formula; case; method; remark; result
Zn/Zr co-doped zinc-blende GaN (12.5% Zn and 12.5% Zr, as fractions of cation sites); relaxed lattice parameters and positions (zero stress), one Ga₃₆Zn₆Zr₆N₄₈ SQS, no configurational averaging; LDA; not checked against measurements; lattice constant a 4.524 Å
free pair of neutral molybdenum atoms; lowest-energy state found, with respect to the isolated atoms; scalar-relativistic MP2; "not checked against measurements; less sure, as one determinant describes the pair poorly; far from CCSD(T), as second order isn't enough"; "interaction energy (1.4 Å apart) 13.66 eV; interaction energy (1.5 Å apart) 3.257 eV; interaction energy (1.6 Å apart) -3.754 eV; interaction energy (1.8 Å apart) -9.808 eV"
SiHI* ⟶ SiI* + H* at the Ni-terminated (100) facet of δ-phase Ni₂Si (lattice constants b < a < c); -; RPBE//rev-vdW-DF2; "not checked against measurements; a bond is so stretched that an adsorbate may be little more than its pieces"; reaction energy (each species adsorbed separately) 0.16 eV
H at the 70° (10 6̄ 4̄ 1)/(8 6̄ 2̄ 9̄) asymmetric GB in hcp Ru; lowest configuration found in the search, areal density 3.97 solute atoms/nm²; LAK + Landauer transport; the same calculation in r2SCAN missed its lab check on pure metals' clean boundaries; "specific resistance added to the clean boundary's 0.003 fΩ m²; specific resistance 0.769 fΩ m²; mean electron reflection probability (incident from the (10 -6 -4 1) grain) 52.0 %; mean electron reflection probability (incident from the (8 -6 -2 -9) grain) 57.7 %; Landauer conductance per area 0.7135 ×10¹⁵ S/m²"
amorphous WO₃ slab with a surface OH density of 4.1 per nm², modeling the native oxide on tungsten; "tetrakis(dimethylamido)hafnium adsorbed on a full inhibitor layer of bis(dimethylamino)dimethylsilane (bound by SiMe2(NMe2)2 + 2 H* → SiC4H13N* + C2H7N; 2.0 per nm²), less one molecule per cell,, surface cell area 1.46 nm²"; HSE06-D3(BJ)//r2SCAN+rVV10; "not checked against measurements; one patch of a glass that a learned potential made"; molecular adsorption energy (negative if bound) -0.97 eV
F at the Σ3 (110) twist grain boundary in bcc Mo; interstitial, 4.75 solute atoms per nm²; PBEsol + Landauer transport; "the same calculation in r2SCAN missed its lab check on pure metals' clean boundaries; may not be converged"; "specific resistance added to the clean boundary's 0.493 fΩ m²; specific resistance 1.23 fΩ m²; mean electron reflection probability 59.6 %; Landauer conductance per area 0.4833 ×10¹⁵ S/m²"
the aqueous half-reaction [Ru(OH)3(H2O)3]⁺ + H⁺ + e⁻ ⇌ [Ru(OH)2(H2O)4]⁺; -; PBE0-D3(BJ)/SMD//B3LYP-D4 with 12 explicit outer waters; the method's mean absolute error on like measurements is 0.19 V; standard reduction potential vs SHE 0.89 V
amorphous In-Zn oxide (In:Zn = 5:1); O atom (bonded to 3 In and 1 Zn at 2.05 to 2.30 Å), defect-free, quenched sample 1; LAK on r2SCAN geometries; "such values missed their lab check; a learned potential made the glass"; quadrupole coupling C_Q of ¹⁷O 2.79 MHz
atomic N on C-precovered Ir(111) (3.9 C/nm²); supercell area of 1.03 nm²; RPBE//rev-vdW-DF2; "the same calculation in rev-vdW-DF2 missed its lab check on clean surfaces; the search may have missed a lower arrangement of the layer"; "formation energy (against NH3(g) and H2(g)) 1.42 eV; change in adsorption energy from the clean surface (positive if weaker) 0.52 eV"
gaseous Si(NMe2)3(OEt); -; PBE0-D3(BJ); -; "shortest Si-N distance (centre to ligand) 1.708 Å; longest Si-N distance (centre to ligand) 1.718 Å; Si-O distance (centre to ligand) 1.647 Å; intrinsic atomic orbital charge on the central Si 1.56 e; Bader charge on the central Si 3.18 e"
isolated Hf atom on suspended pristine graphene; -; RPBE on r2SCAN+rVV10 geometries; not checked against measurements; barrier to pass through the sheet from where it lands 5.88 eV
regular Si-N bond near the interface of nitrided SiO2 on Si(001); 1.5 Å into the amorphous SiO2 from interface 1, total charge 0, reaction: Si-N + HF → Si-F + H-N; r2SCAN+rVV10; "one path at one site in one model; may include a change elsewhere in the stack; not checked against measurements"; "forward barrier 0.63 eV; reverse barrier 1.30 eV; reaction energy (final less initial state) -0.67 eV"